DFT results

monoclinic HfO2(010) slab contacted on both sides by TiN(001), with a surplus of 3.7 O atoms nm⁻², added Nb atom (bonded to 6 O at 1.80 to 2.21 Å; 2.9 Å into the monoclinic HfO2(010) from the electrode's outer plane) at Nb on Hf's site (2.9 Å into the monoclinic HfO2(010) from the electrode's outer plane) in a stack by PBEsol ΔSCF on r²SCAN geometries (remark: atoms' shifts narrowly missed their lab check; one small model of the interface; a final state screened by an electron from the metal, up to 1 eV under the poorly screened one; the oxide's binding energies are probably too high) -> Nb 3d binding-energy shift from gaseous NbF5 (Fermi-level reference for the solid, vacuum-level reference for the gas) -10.95 eV